We ran PBEsol on MgCd3S4 in P3m1 and found that its energy of formation is -0.82 eV/atom. We ran r2SCAN on tetragonal Ba4AgZn in P4/mmm and found that its energy of formation is -0.16 eV/atom. When rhombohedral KMoCl6 in R-3 is calculated with LDA, the energy of formation is -1.31 eV/atom. We ran PET-OMat-S (machine-learned potential) on trigonal RbTlS in P3m1 and found that its energy of formation is -0.71 eV/atom.